crystal  space group  system  theory  remark  result
Ca1 Ge1  #63  -1.5% biaxial strain in the (001) plane  DFT-r2SCAN  -  longest distance from Ge to its first shell of neighbours 2.583 Å; strain normal to the (001) plane 0.719 %
ordered Si0.5Ge0.25Sn0.25  #42  +0.5% uniaxial strain along [001]  DFT-r2SCAN  -  longest distance from Ge to its first shell of neighbours 2.595 Å; mean transverse strain -0.140 %
CaZrGeO5  C2/c  +1.6% biaxial strain in the (001) plane  DFT-r2SCAN  -  longest distance from Ge to its first shell of neighbours 1.765 Å; strain normal to the (001) plane -1.208 %
Ge1 Ru5  #10  +1% uniaxial strain along [010]  DFT-r2SCAN  -  longest distance from Ge to its first shell of neighbours 2.768 Å; mean transverse strain -0.347 %
triclinic CaGe2O5  -  -  DFT-HSE06  -  longest distance from Ge to its first shell of neighbours 1.950 Å
orthorhombic NiGe  Pnma  -  DFT-r2SCAN  -  longest distance from Ge to its first shell of neighbours 2.487 Å
ordered Sn0.125Ge0.25Si0.625  #25  -1.2% biaxial strain in the (100) plane  DFT-r2SCAN  -  longest distance from Ge to its first shell of neighbours 2.409 Å; strain normal to the (100) plane 0.596 %
C1 Ge2 Si1 Sn4  #38  +0.8% uniaxial strain along [100]  DFT-r2SCAN  -  longest distance from Ge to its first shell of neighbours 2.071 Å; mean transverse strain -0.194 %
As1 Ge2 P1 Ru4 Sr2  #38  -2% biaxial strain in the (100) plane  DFT-r2SCAN  -  longest distance from Ge to its first shell of neighbours 2.430 Å; strain normal to the (100) plane 0.845 %
Ge3 Se2 Sn3 Te4  #8  -  r²SCAN+rVV10  doubtful: the cell's symmetry or starting geometry may have kept it from a lower structure  longest distance from Ge to its first shell of neighbours 3.222 Å
orthorhombic copper germanium selenide  #44  -0.5% biaxial strain in the (001) plane  DFT-r2SCAN  -  longest distance from Ge to its first shell of neighbours 2.502 Å; strain normal to the (001) plane 0.623 %
Co4 Ge4 Zr3  #71  -2.4% biaxial strain in the (001) plane  DFT-r2SCAN  -  longest distance from Ge to its first shell of neighbours 2.835 Å; strain normal to the (001) plane 1.539 %